DFT results

When V$_2$CrAg$_2$S$_6$ (C2/m) is calculated with r2SCAN, the second-order elastic constant C$_{11}$ is 93.9 GPa, the second-order elastic constant C$_{12}$ is 20.6 GPa, the second-order elastic constant C$_{13}$ is 28.3 GPa, the second-order elastic constant C$_{22}$ is 120 GPa, the second-order elastic constant C$_{23}$ is 36.9 GPa and the second-order elastic constant C$_{33}$ is 172 GPa. When C$_{10}$H$_{20}$O$_2$Si (P$\bar{1}$) is calculated with r2SCAN+rVV10, the second-order elastic constant C$_{44}$ is 12.0 GPa, the second-order elastic constant C$_{55}$ is 4.4 GPa, the second-order elastic constant C$_{66}$ is 5.1 GPa, the second-order elastic constant C$_{14}$ is -0.2 GPa, the second-order elastic constant C$_{15}$ is 2.0 GPa and the second-order elastic constant C$_{16}$ is 2.5 GPa. We ran r2SCAN on ZnPtSr$_2$ (P2$_1$/m) and found that its second-order elastic constant C$_{11}$ is 55.1 GPa, its second-order elastic constant C$_{12}$ is 27.9 GPa, its second-order elastic constant C$_{13}$ is 22.2 GPa, its second-order elastic constant C$_{22}$ is 71.2 GPa, its second-order elastic constant C$_{23}$ is 27.1 GPa and its second-order elastic constant C$_{33}$ is 61.5 GPa. We ran r2SCAN on VO2F (Cc) and found that its second-order elastic constant C$_{44}$ is 66.4 GPa, its second-order elastic constant C$_{55}$ is 31.0 GPa, its second-order elastic constant C$_{66}$ is 64.4 GPa, its second-order elastic constant C$_{15}$ is -11.5 GPa, its second-order elastic constant C$_{25}$ is -0.8 GPa and its second-order elastic constant C$_{35}$ is -13.9 GPa. We ran r2SCAN on CuSc$_2$P$_4$O$_{14}$ (P2$_1$/c) and found that its second-order elastic constant C$_{11}$ is 122 GPa, its second-order elastic constant C$_{12}$ is 37.3 GPa, its second-order elastic constant C$_{13}$ is 22.4 GPa, its second-order elastic constant C$_{22}$ is 90.0 GPa, its second-order elastic constant C$_{23}$ is 18.8 GPa and its second-order elastic constant C$_{33}$ is 140 GPa. When LiH$_2$C$_5$O$_4$ (P$\bar{1}$) is calculated with r2SCAN, the second-order elastic constant C$_{45}$ is 2.0 GPa, the second-order elastic constant C$_{46}$ is -9.2 GPa and the second-order elastic constant C$_{56}$ is -4.4 GPa. We ran r2SCAN on Sc4ZrAl (Cmmm) and found that its second-order elastic constant C$_{11}$ is 96.2 GPa, its second-order elastic constant C$_{12}$ is 44.1 GPa, its second-order elastic constant C$_{13}$ is 55.0 GPa, its second-order elastic constant C$_{22}$ is 120 GPa, its second-order elastic constant C$_{23}$ is 46.8 GPa and its second-order elastic constant C$_{33}$ is 95.6 GPa. We ran r2SCAN+U on Mn3O2(BO3) (P2/m) and found that its second-order elastic constant C$_{11}$ is 299 GPa, its second-order elastic constant C$_{12}$ is 99.2 GPa, its second-order elastic constant C$_{13}$ is 125 GPa, its second-order elastic constant C$_{22}$ is 247 GPa, its second-order elastic constant C$_{23}$ is 99.6 GPa and its second-order elastic constant C$_{33}$ is 296 GPa. We ran r2SCAN+rVV10 on C$_5$H$_4$CaN$_2$O$_5$ (P2$_1$/c) and found that its second-order elastic constant C$_{11}$ is 47.1 GPa, its second-order elastic constant C$_{12}$ is 29.4 GPa, its second-order elastic constant C$_{13}$ is 24.7 GPa, its second-order elastic constant C$_{22}$ is 81.9 GPa, its second-order elastic constant C$_{23}$ is 49.4 GPa and its second-order elastic constant C$_{33}$ is 128 GPa. When NaCa$_4$B$_3$O$_9$ (Ama2) is calculated with r2SCAN, the second-order elastic constant C$_{11}$ is 186 GPa, the second-order elastic constant C$_{12}$ is 68.1 GPa, the second-order elastic constant C$_{13}$ is 71.0 GPa, the second-order elastic constant C$_{22}$ is 136 GPa, the second-order elastic constant C$_{23}$ is 53.0 GPa and the second-order elastic constant C$_{33}$ is 185 GPa. We ran r2SCAN+rVV10 on SnCdTl$_2$Te$_4$ (I$\bar{4}$2m) and found that its second-order elastic constant C$_{11}$ is 39.7 GPa, its second-order elastic constant C$_{12}$ is 18.4 GPa, its second-order elastic constant C$_{13}$ is 16.8 GPa, its second-order elastic constant C$_{33}$ is 59.8 GPa, its second-order elastic constant C$_{44}$ is 15.7 GPa and its second-order elastic constant C$_{66}$ is 14.9 GPa. When Bi$_2$NdO$_4$Cl (P4/mmm) is calculated with r2SCAN, the second-order elastic constant C$_{11}$ is 170 GPa, the second-order elastic constant C$_{12}$ is 84.7 GPa, the second-order elastic constant C$_{13}$ is 30.6 GPa, the second-order elastic constant C$_{33}$ is 86.9 GPa, the second-order elastic constant C$_{44}$ is 16.8 GPa and the second-order elastic constant C$_{66}$ is 79.9 GPa.